Calculated properties

We ran rVV10 on In2SSeTe in Cm and found that its formation energy is -0.40 eV per atom.
We ran r2SCAN+rVV10 on Co8NiPt2 in Cm (remark: doubtful: it includes the strain energy of another functional's geometry) and found that its formation energy is -0.06 eV per atom.
When Pd3C in P6322 is calculated with r2SCAN, the formation energy is 0.15 eV per atom.
We ran LDA on 6H-Ba4Ta2O9 in P6_3/m (remark: doubtful: it includes the strain energy of another functional's geometry) and found that its formation energy is -3.27 eV per atom.